PBEsol on r²SCAN geometries predicts that Hf impurity in Ni2Si (dinickel silicide) (Pnma) (chemical-potential range limited by precipitation of the pure elements or by vacancies forming spontaneously, without other compounds as competing phases) (remark: the same calculation in r2SCAN missed its lab check) has an equilibrium E_a for Ni-vacancy-assisted diffusion from the ground-state site, Ni-rich of 4.44 eV and a Si-rich equilibrium activation enthalpy of diffusion via V_Ni, with its most stable site as the zero of energy of 1.80 eV.